bare W(110), (cyclopentadienyl)trimethoxohafnium adsorbed on a full inhibitor layer of butanethiol (bound by BuSH → C4H9* + S* + ½ H2; 2.7 per nm²), less one molecule per cell,, 1.48 nm² cell / transition-state theory on r2SCAN+rVV10 (remark: not checked against measurements; with estimated vibrations) / Arrhenius activation energy of molecular desorption at 250 °C: 0.94 eV / log10 of the attempt frequency for molecular desorption in s⁻¹ at 250 °C: 18.3 / log10 of the first-order rate constant for molecular desorption in s⁻¹ at 150 °C: 7.2 / log10 of the first-order rate constant for molecular desorption in s⁻¹ at 250 °C: 9.3 / log10 of the first-order rate constant for molecular desorption in s⁻¹ at 350 °C: 10.7
free-standing monolayer MoSi2N4 / r2SCAN+rVV10 with spin–orbit coupling (remark: such values missed their lab check) / E_VBM vs. vacuum: -5.47 eV
ZrCuGeAs in P4/nmm, r2SCAN structure / r2SCAN with spin–orbit coupling + Boltzmann transport with a constant mean free path (remark: the same calculation in r2SCAN missed its lab check; so anisotropic that a polycrystal's value can lie far from the mean) / apparent Hall density at T = 295 K based on the magnitude of the average R_H: 0.510 ×10²² cm⁻³ / μ_H/λ at 295 K (mean free path λ in nm): 3.25 cm2/V·s
clean Co(0001) surface, reaction Hf(NMe2)4 → Hf(NMe2)3* + NMe2* (Hf(NMe2)4 = tetrakis(dimethylamido)hafnium) at a full inhibitor layer of acetylacetone (enol) (bound by Hacac → C5H7O2* + ½ H2; 2.7 per nm²), lateral cell area 1.47 nm², under 10 Pa of gas / transition-state theory on r2SCAN+rVV10 (remark: not checked against measurements; a structure isn't fully relaxed; from a constrained structure, not a true saddle; with estimated vibrations) / log10 of the prefactor of the reaction from the adsorbed state in s⁻¹ at 250 °C: 9.9 / log k (base 10, k in s⁻¹) for the surface reaction from the adsorbed state at 250 °C: -25.8
a-In–Ga–Zn–O with cation ratio In:Ga:Zn = 1:1:2, O atom (bonded to 2 In and 2 Zn at 1.97 to 2.18 Å), quenched structure 1, no defects / r2SCAN with semicore states (remark: such values missed their lab check; a learned potential made the glass) / ¹⁷O quadrupole coupling C_Q (eQV_zz/h): -1.21 MHz
out-diffusion of boron at the (111) face of platinum, 2.1 B atoms/nm², from the lowest-energy site at a depth of 2.15–4.3 Å to the lowest-energy site within 2.15 Å below the surface / RPBE on rescaled rev-vdW-DF2 geometries (remark: not checked against measurements) / overall barrier height excluding zero-point energy: 1.29 eV
gas-phase reaction PCl2(hmds) → PCl2 + hmds, hmds: bis(trimethylsilyl)amido / a collision-limit estimate on CCSD(T)//PBE0-D3(BJ) (remark: not checked against measurements) / log10(k∞,max/s⁻¹) at 200 °C: -18.5 / log10(k∞,max/s⁻¹) at 300 °C: -11.6 / log10(k∞,max/s⁻¹) at 400 °C: -6.8
a free-standing (010) film of 8 cation layers cut from polar orthorhombic (Pca21) ZrO2, polar axis c, bare / LDA on r2SCAN+rVV10 geometries (remark: not checked against measurements) / surface energy σ (mean of both faces): 1.93 J m-2 / energy with respect to the bulk monoclinic (P21/c) phase: 443.5 meV per cation / polymorph energy of the bulk from which the slab was cut, measured from the monoclinic (P21/c) bulk: 40.1 meV per cation / magnitude of the vacuum-level step across the film: 0.00 eV
amorphous indium-gallium oxide (3:1 In:Ga), O atom (bonded to 4 In; 3.56 Å from the defect) at an O vacancy (charge +2; the missing O was bonded to 3 In; nearest metals In at 2.2 Å, In at 2.3 Å, In at 2.3 Å, In at 3.6 Å and In at 3.6 Å) / HSE06 on r2SCAN geometries (remark: such values missed their lab check; a learned potential made the glass) / ¹⁷O quadrupole coupling C_Q (eQV_zz/h): -2.85 MHz
NiSi (nickel monosilicide) in No. 62, unsupported (010) film with a thickness of 2.34 nm, made, 14-atomic-layer film with current flowing along [100] at 300 K / PBEsol on rescaled r2SCAN geometries (remark: not checked against measurements) / ballistic conductance per unit width: 17.0 G₀/nm / Sharvin conductance per unit area: 0.564 ×10¹⁵ S/m² / ballistic conductance per area normalized to the bulk value: 0.863 / electrical conductivity normalized to the bulk value for the same constant relaxation time: 0.691
4H-carborundum, substitutional platinum impurity at the carbon site (Pt_C), 4H, C(k) site, q = +2, defect concentration 1×10²⁰ cm⁻³, free-carrier scattering neglected / HSE06 (partly with r2SCAN force constants) + T-matrix and Boltzmann transport (remark: the same calculation in r2SCAN missed its lab check on dopants that give free carriers; the defect's scattering is probably a little low; from a small supercell, whose images affect the defect strongly) / phonon thermal conductivity normal to the c-axis at 300 K: 124 W/m-K / κ_L ∥ c at 300 K: 111 W/m-K
the reaction RuF4* → RuF3* + F* on Al-terminated RuAl(100) precovered with 7.4 C per nm², 1.07 nm² cell / optB88-vdW//rev-vdW-DF2 (remark: the same calculation in rev-vdW-DF2 missed its lab check on clean surfaces' barriers; the layer has a lower arrangement that the search missed; the surface itself rearranges; the layer rearranges into a lower form than its reference; the search may have missed a lower arrangement of the layer; further bonds break past the saddle) / E_TS(covered) − E_TS(clean), both relative to the gas phase: 0.12 eV
zinc blende AlN with In on 4.17% of the cation sites, stress-free, one quasi-random Al46In2N48 cell / DFT (LDA) (remark: not checked against measurements) / energy referenced to the wurtzite polymorph: 40.2 meV per formula unit
Mo3Si (trimolybdenum silicide) in No. 223, molybdenum interstitial (Mo_i), non-split, open-site interstitial, lowest E_f of those found / PBEsol + dilute-defect thermodynamics with r2SCAN vibrations (remark: not checked against measurements) / log10 c_eq (per lattice site) at 400 °C, stoichiometric composition: -52.0 / log10 of the equilibrium defect concentration per lattice site at 400 °C with 0.2 at.% excess Mo: -49.7 / log10 of the equilibrium defect concentration per lattice site at 400 °C with 0.2 at.% excess Si: -54.3
low-density amorphous InGaZnO4 (5.24 g/cm³), O atom (bonded to 2 Ga and 2 Zn; 3.57 Å from the defect) at interstitial H (charge +1; as a hydroxyl; nearest metals Zn at 2.4 Å, Zn at 2.5 Å, In at 2.7 Å, Ga at 3.5 Å and In at 3.6 Å) / DFT-r2SCAN (remark: not checked against measurements; a learned potential made the glass; without the cell's charged background, about 0.2 eV higher per unit of positive charge; with the core hole its sign may differ) / O 1s binding energy shift without final-state effects, relative to the O average in the defect-free film: 0.98 eV / change in the atom's initial-state O 1s binding energy on introducing the defect: 0.23 eV
Pbcn Hf0.5Zr0.5O2 (010) slab in vacuum (6 cation layers), indices based on a 4.9 × 5.7 × 5.2 Å unit cell, layered Hf/Zr ordering, 1 adsorbed H2O per face, 26 Å² surface cell / r2SCAN+rVV10 (remark: the same calculation in HSE06 missed its lab check; it may have no barrier to the lower form; sensitive to the arrangement of H; only metastable; the k-mesh can miss a band edge) / depth of the bulk valence band maximum below the higher of the two surface vacuum levels: 7.87 eV / bulk-referenced IP of the surface with the lower vacuum energy: 7.47 eV
beta-trisilicon tetranitride, substitutional iridium impurity at the silicon site (Ir_Si), net spin moment: 0 μB for charge -3, 1 μB for charge -4 / DFT-r2SCAN (remark: an unsure charge correction; such values missed their lab check) / PL FWHM (0 K, hole capture, initial charge -4): 0.47 eV
O vacancy near the amorphous HfO2/amorphous In3GaZn2O8 interface, 2.0 Å into the amorphous HfO2 from interface 1, total charge +1, reaction: H in the O vacancy → the vacancy + H on a nearby anion / r2SCAN + transition-state theory with a kT/h prefactor (remark: one path at one site in one model; may include a change elsewhere in the stack; the products have a lower arrangement; not checked against measurements) / log10 of the backward rate constant in s⁻¹, including ZPE correction, at 125 °C: 10.9 / log10 of the backward rate constant in s⁻¹, including ZPE correction, at 400 °C: 11.9
the gas-phase dissociation AlMe2(hfac)⁺ → AlMe2 + hfac⁺ (rearranged), hfac: hexafluoroacetylacetonato / ωB97M-V//ωB97X-D3(BJ) (remark: not checked against measurements) / ΔE of dissociation at 0 K: 7.23 eV
a shorted capacitor of wurtzite GaN (0001) between Al(111) electrodes, 8 cation planes thick, fcc Al strained to fit the film, single domain, planes counted from the interface that the polarization points away from / r2SCAN+rVV10 (remark: not checked against measurements; an electrode reconstructed; an interface reacted) / mean Bader charge per cation in cation plane 1: 0.03 e / mean Bader charge per cation in cation plane 2: 1.61 e / mean Bader charge per cation in cation plane 3: 1.62 e / mean Bader charge per cation in cation plane 4: 1.62 e / mean Bader charge per cation in cation plane 5: 1.62 e / mean Bader charge per cation in cation plane 6: 1.62 e
amorphous indium-gallium oxide (2:1 In:Ga), Ga atom (bonded to 4 O at 1.80 to 1.89 Å) (the higher in coupling of 2 such), quenched structure 1, no defects / LAK on r2SCAN geometries (remark: such values missed their lab check; a learned potential made the glass) / nuclear quadrupole coupling constant C_Q of ⁷¹Ga: 19.1 MHz
a-HfO2 slab with 6.7 surface OH per nm², reaction [C6H6N]* + HfCp2Cl2 → Cl* + [C6H6N]Hf(C5H5)2Cl (HfCp2Cl2 = dichlorobis(cyclopentadienyl)hafnium) at a full inhibitor layer of aniline (bound by aniline + OH* → C6H6N* + H2O; 4.2 per nm²), less one molecule per cell,, lateral cell area 1.19 nm², under 10 Pa of gas / transition-state theory on optB88-vdW//r2SCAN+rVV10 (remark: not checked against measurements; from a constrained structure, not a true saddle; one patch of a glass that a learned potential made; with estimated vibrations) / Arrhenius activation energy referenced to the adsorbed state at 250 °C: 1.99 eV / log k (base 10, k in s⁻¹) for the surface reaction from the adsorbed state at 250 °C: -5.7 / base-10 logarithm of the reverse rate coefficient in s⁻¹ at 250 °C: -6.4 / log10 of the reaction probability at 250 °C: -13.8
dissociation of adsorbed SiI2 into SiI* and I* on Si-terminated NbSi2(10-12) / harmonic transition-state theory on r2SCAN+rVV10//rev-vdW-DF2 (remark: the same calculation in rev-vdW-DF2 missed its lab check on barriers; a pose with a barely broken bond is lower) / log10 of the backward rate constant in site⁻¹ s⁻¹ at 300 °C and unit coverages: 2.8
LaMo6S8 in R-3, r2SCAN structure / HSE06 + Boltzmann transport with a constant mean free path (remark: the same calculation in r2SCAN missed its lab check; so anisotropic that a polycrystal's value can lie far from the mean) / ordinary R_H at 295 K (H ∥ a, low-field limit, negative if electron-like): 10.3 ×10⁻¹⁰ m³/C / ordinary weak-field Hall coefficient at 295 K with the field along the c axis (negative for electron-like carriers): 26.7 ×10⁻¹⁰ m³/C / directionally averaged low-field Hall coefficient R_0 at T = 295 K: 15.8 ×10⁻¹⁰ m³/C
a-Al2O3 (7.2 F/nm²), P atom (bonded to 3 H, and to Al of the surface) of intact adsorbed PH3, surface concentration Γ = 0.90 nm⁻² / r2SCAN ΔSCF on r2SCAN+rVV10 geometries (remark: not checked against measurements; one small patch, and a learned potential made the glass; the surface is metastable, as it has a lower form) / XPS chemical shift of P 2p3/2 vs. P bonded to 3 H in PH3(g): 1.37 eV / P 2p3/2 initial-state shift vs. P bound to 3 H in PH3(g): 2.44 eV / final-state contribution to the P 2p3/2 core-level shift relative to P bonded to 3 H in gas-phase PH3: -1.07 eV
amorphous gallium-zinc oxide (1:2 Ga:Zn), O atom (bonded to 1 Ga and 2 Zn; 3.10 Å from the defect) at interstitial H (charge -1; as a hydroxyl; nearest metals Ga at 2.4 Å, Zn at 2.5 Å, Zn at 2.5 Å, Zn at 2.6 Å and Zn at 3.0 Å) / DFT-r2SCAN (remark: not checked against measurements; a learned potential made the glass; it may ionize in a larger cell; metals trap two of the electrons, and in HSE06 such forms are almost never as stable as charge +1; without the cell's charged background, about 0.2 eV higher per unit of positive charge; with the core hole its sign may differ) / O 1s binding energy shift without final-state effects, relative to the O average in the defect-free film: -0.20 eV / change in the atom's initial-state O 1s binding energy on introducing the defect: -0.08 eV
clean germanium (100) surface with p(2×2) ordering of buckled dimers, reaction SiH4 → SiH3* + H*, 1.28 nm² supercell / r2SCAN+rVV10 / Si–Ge separation at the saddle point for the bond that forms: 2.72 Å / H–Ge separation at the saddle point for the bond that forms: 1.69 Å / Si–H separation at the saddle point for the bond that breaks: 1.75 Å / lower limit of the transition-state imaginary frequency: 251 1/cm / zero-point correction to the TS energy referenced to the separated reactants: -0.03 eV
CoSi(100) surface reaction SiI2N(C(CH3)(NCH(CH3)2))(CH(CH3)2) → iPr-amd + SiI2 (Co/Si termination, all species adsorbed), iPr-amd: N,N'-diisopropylacetamidinate / harmonic transition-state theory on optB88-vdW//rev-vdW-DF2 (remark: the same calculation in rev-vdW-DF2 missed its lab check on barriers; the barrier may be too low, as DFT didn't follow the whole path) / log₁₀ of the forward rate constant k_f (s⁻¹) at 200 °C: 9.8 / log₁₀ of the forward rate constant k_f (s⁻¹) at 300 °C: 10.4 / log₁₀ of the forward rate constant k_f (s⁻¹) at 400 °C: 10.8 / log10 of the backward rate constant in site⁻¹ s⁻¹ at 300 °C and unit coverages: 0.2
gas-phase dissociative electron attachment e⁻ + TiMeF3 → TiMeF2⁻ + F / CCSD(T)//ωB97X-D3(BJ) (remark: not checked against measurements; a ground state's spin is unsure) / thermochemical onset at 0 K: 5.31 eV
Al0.67Sc0.33N:P (wurtzite, 2.08% of anion sites substituted), σ = 0, monodomain, single SQS configuration, Al32Sc16PN47 / r2SCAN+rVV10 / clamped-ion e33: -0.49 C/m2 / internal-strain term of e33: 2.94 C/m2 / clamped-ion elastic constant C33: 361 GPa
Al3Ti (titanium trialuminide) in No. 139, unsupported (101) film with a thickness of 0.79 nm, made, D022 structure, 9 atomic layers, both faces Al-terminated and cut 0.87 Å above the next Al layer / DFT-r2SCAN / g(E_F), electronic density of states per atom at the Fermi level: 0.382 states/(eV atom)
gaseous SiMe(OMe), name: methoxo(methyl)silicon / PBE0-D3(BJ)//ωB97X-D3(BJ) (remark: not checked against measurements) / VIE: 8.22 eV / AIE: 7.77 eV